According to HSE06, Ca4NPTe [Cmcm, no. 63] (on the lattice of Ca4NAsTe) has a calculated smallest valence-to-conduction band gap at the same k-point of 1.899 eV. At the r2SCAN level, Cu2CdTiS2Se2 [Fmm2, no. 42] (remark: doubtful) shows a reciprocal of the direction-averaged inverse hole effective mass of 0.974 m_0. At the PET-MAD-S 1.6 (machine-learned potential) level, Ra3SrCa2Se3Te3 [Cm, no. 8] shows a K0 of 35 GPa. At the LDA level, Ti2V3S4Se6 [P3m1, no. 156] (on the lattice of Ti2Sn3S4Se6) shows a net spin moment of 0.22 μB/atom. At the rev-vdW-DF2 level, SiSb2Te4 [R-3m, no. 166] shows an average volume per atom of 30.3 A^3/atom. At the r2SCAN level, Rb2AcBiS4 [P2/m] (at 4 GPa) shows a lowest optical phonon frequency at Γ (imaginary shown as negative) of 27.97 1/cm, a mean electronic dielectric constant ε∞ of 5.394 and a n_avg (long-wavelength limit, mean over directions) of 2.323. According to HSE06, KHBr2 [C2/c, no. 15] (on the lattice of KHI2) has a calculated band gap Eg of 5.35 eV. At the LDA level, In3Ga5P2As6 [R3m, no. 160] (remark: doubtful: it includes the strain energy of another functional's geometry) shows a ΔHf of -0.25 eV/atom. According to BEEF-vdW, KGaGe [P63/mmc, no. 194] has a ΔHf of -0.23 eV/atom. At the M06-2X level, Al5P2As2Sb [Imm2, no. 44] (at 2 GPa) shows a calculated smallest valence-to-conduction band gap at the same k-point of 3.751 eV. According to PET-OMAD-S (machine-learned potential), CaSr2Sb2 [P-3m1, no. 164] has a c44 of 20.39 GPa, a νH of 0.293, a polycrystalline P-wave velocity of 3.541 km s⁻¹, a shear sound speed (polycrystalline) of 1.918 km s⁻¹ and a Debye temperature ΘD from the average sound velocity of 194.1 K. At the MS1 level, RuNiAl2 [Fm-3m] shows an average volume per atom of 12.5 A^3/atom. According to r2SCAN+SOC, Ca6Cu2AuBi3 [Immm, no. 71] (remark: doubtful: it includes the strain energy of another functional's geometry) has a ΔHf of -0.64 eV/atom. At the HSE06 level, ordered Cs0.75Rb0.25Br [Cmmm, no. 65] (+1% uniaxial strain along [001]) shows a calculated smallest valence-to-conduction band gap at the same k-point of 5.423 eV. According to PBEsol, TaV3CN [Cm, no. 8] (remark: doubtful: the cells may differ in a second way, such as a distortion that only some of them made, so their differences needn't come from the stated change) has an electronic DOS in a window of about ±0.2 eV centered on the Fermi energy of 0.532 states/eV per atom, a direction-averaged Drude plasma frequency of 3.824 eV and a ⟨ρλ⟩ (orientational average) of 12.44 10⁻¹⁶ Ω m². At the rVV10 level, TiSnTaSe6 [P3m1] (+1% biaxial strain in the (10-10) plane) (remark: without LO-TO splitting) shows a highest Γ-point phonon frequency of 265 1/cm.